At the HISS level, interstitial N near the interface of SiO2 on Si3N4 (1.1 Å into the amorphous SiO2 from interface 2, bonded to 1 N + 1 Si at charge +1, bonded to 3 Si at charge -3) (remark: one site in one model; a metastable level in HSE06; includes a wider rearrangement of the stack; the defect moves or rebonds away from this site; not converged with the cell's size; an unsure charge correction; the same calculation in HSE06 missed its lab check) shows a -2/-3 trap level above the valence band edge of amorphous Si3N4 of 2.56 eV.
According to r²SCAN, nitrogen vacancy (V_N) close to the interface between amorphous Al2O3 and amorphous Si3N4 (a-Si3N4 side, 1.8 Å from interface 2, site with 3 Si nearest neighbors) (remark: one site in one model; one charge is only metastable; the glass itself may hold the carrier; the same calculation in HSE06 missed its lab check) has a +2/+1 trap level above the valence band edge of amorphous Si3N4 of -0.06 eV.
At the HSE level, a Ga vacancy near the Si3N4 interface on both polar faces of Al0.25Ga0.75N (site 0.7 Å inside Al0.25Ga0.75N from interface 1, where the metal face (0001) of Al0.25Ga0.75N meets Si3N4, with 4 N nearest neighbours) (remark: one site in one model; a metastable level; includes a wider rearrangement of the stack; this method missed its lab check) shows a +1/0 trap level above the valence band edge of amorphous Si3N4 of 1.98 eV and a trap depth below the conduction band of amorphous Si3N4, +1/0 transition of 2.47 eV.